We ran HSE06 ΔSCF on r²SCAN+rVV10 geometries on an Al atom (bonded to 3 Cl, and to O of the surface) of intact adsorbed AlCl3 on amorphous Al2O3 with 7.2 OH per nm² (coverage 0.90 per nm²) (remark: its lab check passed, but had no case like this; one small patch, and a learned potential made the glass; the surface is metastable, as it has a lower form; its calibration, in a metal, may not carry over; a bond of the surface opens) and found that its core-level Al 2p3/2 binding energy (from the vacuum level of the adsorbate-free surface, calibrated to one measured line) is 79.99 eV.

We ran HSE06 ΔSCF on r²SCAN geometries on a Ga atom (with a share of the trapped electrons; neighbours O at 1.86, 1.89 and 1.97 Å; nearest metal Ga at 2.58 Å; 1.31 Å from the defect) at an O vacancy (charge 0; the missing O was bonded to 2 Ga and 1 Zn; nearest metals Ga at 1.3 Å, Ga at 1.3 Å, Zn at 3.0 Å, Zn at 3.0 Å and Zn at 3.5 Å) in amorphous oxide with a metal composition of In:Ga:Zn = 1:3:6 (remark: not checked against measurements; a learned potential made the glass; includes a lasting rearrangement of the glass) and found that its core-level Ga 2p binding-energy shift (relative to its element's mean in the defect-free film) is -0.54 eV.

We ran ωB97M-V//ωB97X-D3(BJ) on the gas-phase dissociation SiH(OMe)⁻ → SiH + OCH3⁻ (remark: not checked against measurements) and found that its dissociation energy at 0 K is 3.47 eV.

When an indium substitutional on hafnium complexed with a vacant oxygen site in monoclinic HfO2 (space group #14) (charge 0, spin 1/2, on the O site with 3 Hf at a mean 2.08 Å, about C1 symmetry, nucleus: O with 3 Hf at 2.10 to 2.21 Å and 1 In at 2.29 Å, 2.29 Å from the atom with the most spin) is calculated with HSE06 (remark: this charge is never the stable one), the isotropic ¹⁷O hyperfine coupling a is -22.2 MHz, the axial ¹⁷O hyperfine coupling b (A∥ = a + 2b) is -3.23 MHz, the quadrupole coupling eQVzz/h of ¹⁷O is -1.44 MHz, the field-gradient asymmetry η is 0.26, the net spin on the atom (in its Voronoi cell) is 0.028 electrons and the net s spin on the atom (in its PAW sphere) is 0.003 electrons.

We ran r²SCAN-D4//ωB97X-D3(BJ) on the gas-phase dissociative electron attachment e⁻ + MgCl(OiPr) → MgCl + OiPr⁻ (remark: not checked against measurements) and found that its thermochemical threshold energy at 0 K is 2.17 eV.

When the gas-phase reaction In(OMe)3 + H2O → In(OH)(OMe)2 + MeOH is calculated with transition-state theory on ωB97M-V//PBE0-D3(BJ) (remark: not checked against measurements; the saddle lies below the separated products; the reactants first form a complex; the barrier from the reactants' complex may be much higher), the log10 of the rate per molecule in s⁻¹ under 100 Pa of the co-reactant (400 °C) is 6.6.

We ran LAK on r²SCAN geometries on a Zn atom (neighbours O at 1.93, 2.01, 2.14 and 2.18 Å; nearest metal Zn at 2.96 Å; 2.03 Å from the defect) at an O vacancy (charge +1; the missing O was bonded to 4 Zn; nearest metals Zn at 2.0 Å, Zn at 2.0 Å, Zn at 2.1 Å, Zn at 2.2 Å and Zn at 2.8 Å) in amorphous oxide of Ga and Zn in the atomic ratio 1:5 (remark: not checked against measurements; a learned potential made the glass; it may ionize in a larger cell; the isotropic part lacks core polarization; this form is never the stable one in HSE06) and found that its isotropic ⁶⁷Zn hyperfine coupling is 13.0 MHz, its principal ⁶⁷Zn hyperfine value (smallest in size) is 10.3 MHz, its principal ⁶⁷Zn hyperfine value (middle in size) is 12.2 MHz and its principal ⁶⁷Zn hyperfine value (largest in size) is 16.6 MHz.

We ran RPBE//rev-vdW-DF2 on dissociation of adsorbed cyclo[C(CH2CH3)CH2CH2CHCHCH] into cyclo[C(CH2CH3)CH2CHCHCHCH]* and H* on Mo(110) (remark: not checked against measurements) and found that its reaction energy (each species adsorbed separately) is -0.50 eV.

We ran transition-state theory on rev-vdW-DF2//r²SCAN+rVV10 on the reaction Mo(NtBu)2(NMe2)2 → Mo(NtBu)2(NMe2)* + NMe2* (Mo(NtBu)2(NMe2)2 = bis(tert-butylimido)bis(dimethylamido)molybdenum) at a full inhibitor layer of aniline (bound by aniline → C6H6N* + ½ H2; 4.5 per nm²) on clean TiN(100) surface (A = 1.78 nm², P = 10 Pa) (remark: not checked against measurements; from a constrained structure, not a true saddle; its electronic state is in doubt; with estimated vibrations) and found that its Arrhenius activation energy of the reaction from the adsorbed state (250 °C) is 5.70 eV and its log10 of the rate constant of the reaction from the adsorbed state in s⁻¹ (250 °C) is -46.4.

We ran ωB97X-D3(BJ) on gaseous BMe2(iPr)⁺ (doublet, cation of: isopropyldimethylborane) and found that its Hirshfeld charge on the B atom is 0.31 e, its Hirshfeld charge on each methyl ligand is 0.10 e, its Hirshfeld charge on the isopropyl ligand is 0.48 e, its Hirshfeld spin population on the B atom is 0.20, its Hirshfeld spin population on each methyl ligand is 0.06 and its Hirshfeld spin population on the isopropyl ligand is 0.64.

When the reaction O-H* + Ru(PhEt)(Et-chd) → O-Ru(PhEt)(Et-chd·H)* (Ru(PhEt)(Et-chd) = (1-ethyl-1,4-cyclohexadiene)(ethylbenzene)ruthenium) at a full inhibitor layer of (dimethylamino)trimethylsilane (bound by SiMe3(NMe2) + H* → SiC3H9* + C2H7N; 2.8 per nm²), less one molecule per cell, on amorphous SiO2 surface with an OH density of 4.1 nm⁻² (lateral cell area: 1.45 nm²) is calculated with optB88-vdW//r²SCAN+rVV10 (remark: not checked against measurements; an unconfirmed saddle; one patch of a glass that a learned potential made; the slab has a lower form), the transition-state energy (relative to the separated reactants) is -0.13 eV, the activation barrier (from the adsorbed state) is 1.02 eV and the shift of the transition-state energy by the inhibitor (inhibited less uninhibited surface, each at its best site) is 1.04 eV.

We ran ωB97M-V//ωB97X-D3(BJ) on gaseous Mo(O)H2⁻ (doublet, anion of: dihydridooxomolybdenum) (remark: a ground state's spin is unsure) and found that its electronic energy of the quartet relative to the doublet is 0.02 eV.